Simulation summary

With HISS, we obtain for Br_Se in a sheet of SSeSnZn (11.1% Br doping) (remark: doubtful) an electron affinity χ of 4.12 eV.
With DFT-PBEsol, we obtain for a (010)-oriented surface of CoCu7 intermetallic in P21/m (6.2 Å slab) a mean nearest-neighbour (NN) spacing of 2.410 angstrom, a vertical distance between the film's topmost and bottommost nuclei of 4.864 angstrom and a minimum nearest-neighbour distance of 2.234 angstrom.